Calculated properties

1. GaZn3Ag12 in P4/mmm, #123, neutral Va_Ag defect (site 4 of 5), 32-atom cell, from the pure elements: PET-OMat-S (machine-learned potential) energy of formation 0.62 eV
2. Cd2Zn2SSe3 in P3m1, neutral H interstitial, 32-atom cell, from the pure elements: PET-OMat-S (machine-learned potential) energy of formation 1.44 eV
3. Si2Te3, neutral Te_Si defect (4-fold site) in a sheet, 30-atom cell, Si-rich: DFT (r2SCAN) (remark: doubtful) energy of formation 1.36 eV
4. Ti3Zr5N8 in P2/m, #10, neutral Ti_Zr defect (site 3 of 3), 32-atom cell, from the pure elements: DFT (r2SCAN) energy of formation 0.21 eV
5. LaTeO4F in C2/m, #12, neutral Va_Te defect, 28-atom cell, from the pure elements: hybrid DFT (HSE06) (remark: doubtful) energy of formation 5.75 eV
6. Zr4Hf4Sc3 in P-1, #2, neutral Va_Hf defect (next to 6 Hf, 1 Sc and 5 Zr), 44-atom cell, from the pure elements: DFT (r2SCAN) energy of formation 2.27 eV
7. Ga5As4Sb in I-4m2, neutral Ga vacancy (site 3 of 3), 30-atom cell, from the pure elements: DFT (r2SCAN) energy of formation 2.58 eV
8. Ga5Co in I4/mcm, #140, neutral B_i defect, 24-atom cell, Co-rich: DFT (LDA) (remark: doubtful: it includes the strain energy of another functional's geometry) energy of formation 1.39 eV
9. W2Mo2STe7 in P3m1, neutral Te vacancy (site 3 of 7), 36-atom cell, from the pure elements: hybrid DFT (HSE06) (remark: doubtful: it includes the strain energy of another functional's geometry) energy of formation 2.75 eV
10. In6NPAs4 in C2, #5, neutral Va_As defect (site 2 of 4), 36-atom cell, from the pure elements: BEEF-vdW (remark: doubtful: it includes the strain energy of another functional's geometry) energy of formation 1.62 eV
11. Zn4Sr2GeSi3 in P-4m2, #115, neutral H_i defect, 30-atom cell, from the pure elements: DFT (r2SCAN) energy of formation 0.54 eV
12. Fr3As in P63/mmc, #194, neutral H_i defect, 24-atom cell, from the pure elements: r2SCAN+D4 energy of formation 0.11 eV
13. Ir3VY2 in R-3m, #166, neutral Va_Ir defect, 24-atom cell, from the pure elements: hybrid DFT (HSE06) (remark: doubtful: it includes the strain energy of another functional's geometry) energy of formation 3.61 eV
14. AlNi2Mg in Fm-3m, #225, neutral C_i defect, 32-atom cell, from the pure elements: PET-OMat-S (machine-learned potential) energy of formation 2.16 eV
15. Cd4ZnS4Se in Cm, neutral Cd vacancy (site 3 of 4), 30-atom cell, from the pure elements: MACE-MPA-0+D3(BJ) (machine-learned potential) energy of formation 3.10 eV
16. Ag3RuSc4 in P4/mmm, #123, neutral Va_Ag defect (next to 5 Ag, 1 Ru and 8 Sc), 32-atom cell, from the pure elements: DFT (PBEsol) energy of formation 1.53 eV
17. Mo3TaS7Te in P3m1, #156, neutral Ta_Mo defect (site 3 of 3), 36-atom cell, from the pure elements: rVV10 energy of formation -0.67 eV
18. Al5CuTi6 in Cmmm, #65, neutral Va_Ti defect (next to 6 Al, 2 Cu and 4 Ti), 36-atom cell, from the pure elements: LAK (remark: doubtful: it includes the strain energy of another functional's geometry) energy of formation 1.99 eV
19. HfGeSiN4 in I212121, #24, neutral Ge_Si defect, 28-atom cell, from the pure elements: rSCAN (remark: doubtful: it includes the strain energy of another functional's geometry) energy of formation 2.85 eV
20. Al3PO7 in R3m, neutral O vacancy (4-fold site), 33-atom cell, from the pure elements: hybrid DFT (HSE06) (remark: doubtful: two programs disagree under PBEsol) energy of formation 5.62 eV
21. InCo4Se8 in F-43m, #216, neutral Va_Se defect (4-fold site), 26-atom cell, from the pure elements: rMS-RPBEl (remark: doubtful: it includes the strain energy of another functional's geometry) energy of formation 1.39 eV
22. Pt2AgGa2 in P4/mbm, neutral Pt vacancy, 30-atom cell, from the pure elements: mBEEF (remark: doubtful: it includes the strain energy of another functional's geometry) energy of formation 1.80 eV
23. Al2Cu4AgNi in R3m, #160, neutral Al_Ni defect, 32-atom cell, from the pure elements: r2SCAN+rVV10 energy of formation 0.34 eV
24. In4Ba9N in P-1, #2, neutral Va_In defect, 28-atom cell, from the pure elements: DFT (r2SCAN) energy of formation 1.18 eV